Simulation summary

amorphous oxide with a metal composition of In:Ga:Zn = 2:1:1, O atom (bonded to 3 In; 3.85 Å from the defect) at an O vacancy (charge 0; the missing O was bonded to 2 In and 1 Ga; nearest metals In at 1.6 Å, In at 1.8 Å, In at 2.7 Å, Ga at 2.8 Å and Ga at 3.4 Å) | LAK on r²SCAN geometries (remark: such values missed their lab check; a learned potential made the glass) | electric quadrupole coupling constant C_Q of the O-17 nucleus: 3.26 MHz